{"compound": "PtNa2S2", "space_group": "Immm, orthorhombic", "method": "PBEsol", "lowest Γ-point phonon frequency excluding acoustic modes (imaginary reported as negative) [1/cm]": 87.32, "one-third of the trace of the high-frequency dielectric tensor": 6.640, "long-wavelength index of refraction (isotropic average)": 2.577}
{"compound": "AuNiCa", "space_group": "Imma, orthorhombic", "method": "AM05", "remark": "doubtful: it includes the strain energy of another functional's geometry", "formation energy [eV per atom]": -0.4}
{"compound": "CaBaOS", "space_group": "P63mc, hexagonal", "method": "SevenNet-l3i5 (machine-learned potential)", "remark": "without LO-TO splitting", "ω_max(Γ) [1/cm]": 548}
{"compound": "Ba2RhPd", "space_group": "R3m", "system": "+0.75% uniaxial strain along [1-100]", "method": "r2SCAN", "V/N [Å³ per atom]": 38}
{"compound": "PtAuSrSi2", "space_group": "I-4m2, tetragonal", "method": "PBEsol", "formation energy [eV per atom]": -0.7}
{"compound": "MoSrF6", "space_group": "I4/m, tetragonal", "system": "under uniaxial strain of +1% in the [110] direction", "method": "PBEsol", "density of states N(E) averaged over approximately E_F ± 0.2 eV [states/eV per atom]": 0.963, "near-E_F spin polarization [%]": 100, "largest local magnetic moment (spin contribution) [Bohr magnetons]": 1.235}
{"compound": "ZrNbCN", "space_group": "R3m, rhombohedral", "method": "r2SCAN", "density of states N(E) averaged over approximately E_F ± 0.2 eV [states/eV per atom]": 0.332, "mean magnitude of the group velocity on the Fermi surface [10⁵ m/s]": 6.629}
{"compound": "Zn2SSe", "space_group": "R3m, rhombohedral", "system": "(0001) in-plane biaxial strain of +1%", "method": "PBEsol", "V/N [Å³ per atom]": 21}